First-principles data

At the r2SCAN level, Hf₄Zr₅N₁₀ in P6₃/mmc shows a bulk modulus B0 of 238 GPa.
According to r²SCAN+rVV10, Mg₇Br₁₂ in R3̄ has an average volume per atom of 26.2 Å³ per atom.
At the r2SCAN level, Ba2Y2Ni4Ir3H2 in C2/m shows a ρ_calc of 7.65 g/cc, a cohesive energy of the solid of 4.73 eV per atom and a DOS at the Fermi level of 0.467 per eV per atom.
According to r2SCAN, Lu5Si3C in P63/mcm has an average volume per atom of 20.0 Å³ per atom.
At the HSE06 level, ZnTi₂O₄F₂ in C2 shows a calculated bandgap of 4.62 eV.
At the r2SCAN level, W₇OsC₈ in P6̄m2 shows a net magnetization of 0.00 Bohr magnetons per atom.
According to r2SCAN, ZrTa₂AlC₂ in P6₃/mmc has an average volume per atom of 13.9 Å³ per atom.
According to r2SCAN, Cr₂GeO₅ in C2/c has a net magnetization of 0.00 Bohr magnetons per atom.
According to HSE06, Na₃AsTe₃ in P2₁3 has a calculated bandgap of 1.99 eV.
At the r²SCAN+rVV10 level, Ra₃ZnTe₄ in Pnma shows an average volume per atom of 39.2 Å³ per atom.
At the r2SCAN level, a Zr₉Au₄C₆(0001) slab in R3̄m (remark: on (0001), next to Au) shows a r²SCAN barrier height Eb for dissociative chemisorption of gaseous H₂O of 1.23 eV, a ΔE‡_diss(H₂O*, r²SCAN) of 1.49 eV and a r2SCAN TS energy for H₂O dissociation relative to the gas-phase molecule and clean surface of 1.23 eV.
At the r²SCAN+rVV10 level, a CaY₂Se₄(110) slab in I4̄2d shows a surface energy σ of 0.82 J m-2.
According to r²SCAN+U with independent particles and r²SCAN+U's gap, where absorption reaches 1 per μm, La₁₆Ni₇VO₂₄F₁₆ in P1̄ (gap: own, wavelength: 589, thickness: 500) (remark: 1.95 eV above the gap) has a photon energy at which the absorption coefficient reaches 1 μm⁻¹ of 3.15 eV.
At the r2SCAN level, NiSnF6 in R-3 shows a shear modulus of 32 GPa and a modulus of elasticity in tension of 71 GPa.
At the r2SCAN level, a Na₂TiO₃(010) slab in Cc shows an ionization potential (IP) of 4.64 eV.
According to r²SCAN+rVV10, Au₂SiS₃ in P2₁/c has a calculated Eg^dir of 2.38 eV.
At the r2SCAN level, LiGaSi2O6 in C2/c shows a ρ_calc of 3.74 g/cc, a decomposition energy (negative if stable) of 13 meV per atom and a cohesive energy of the solid of 5.79 eV per atom.
According to r2SCAN, Cr₈Mn₄Si₂₃ in C2 has an average volume per atom of 11.6 Å³ per atom.
According to r2SCAN, Rb₂HfO₂(O₂) in Cmcm has a calculated bandgap of 3.91 eV.
At the r2SCAN level, rhodium trifluoride in R3̄c shows a ρ_calc of 5.67 g/cc and a cohesive energy of the solid of 3.83 eV per atom.
At the r2SCAN level, Re₃TcGa₂Al₂Si₄ in P4mm shows a decomposition energy (negative if stable) of 6 meV per atom.
According to r2SCAN, HfNbTe₄ in P2/m has a heat of formation of -0.72 eV per atom.
According to HSE06, LaAgAlTaO₆ in F4̄3m has an average volume per atom of 11.6 Å³ per atom.
At the a learned potential, on slabs that it relaxed and DFT didn't level, Th3P4-type zirconium(IV) nitride shows an area-weighted surface energy of the Wulff shape (MLIP-relaxed slabs, no DFT relaxation) of 2.52 J m-2, a surface area share of the dominant form in the equilibrium morphology (slabs relaxed by ML potential, not DFT) of 79 %, a Wulff shape flatness (MLIP-relaxed slabs, no DFT relaxation) of 1, an elongation of the Wulff polyhedron based on surface slabs relaxed by a machine-learned force field instead of DFT of 1 and a sphericity Ψ of the Wulff construction from slabs optimized with a machine-learned interatomic potential and not with DFT of 0.98.